Calculations on Pt3Cu2Ge (Cmmm) with HSE06 (remark: without LO-TO splitting) yield a highest Γ-point phonon frequency of 211 cm⁻¹.
With r²SCAN, we obtain for orthorhombic HfZr2Co3Zn3In3 (No. 44) a cell volume per atom of 16 Å³ per atom.